Q: What does HSE06 give for Ga2TeS (Pnnm, No. 58)?
A: The computed band gap is 1.4 eV.

Q: What does r²SCAN give for CaAl2Si2 (P-3m1, No. 164)?
A: The bulk modulus is 67 GPa.

Q: What does r²SCAN give for CuAlP4 (P21/c, No. 14)?
A: The bulk modulus is 88 GPa.

Q: What does r²SCAN give for Mn5OsN2 (Cmmm, No. 65) (remark: the magnetic order is undecided)?
A: The largest atomic moment is 3.31 μB, the magnetisation is 0.46 T, the size of the spin polarisation at Fermi level is 21 % and the lead of parallel spins over the best other order is -243 meV per magnetic atom.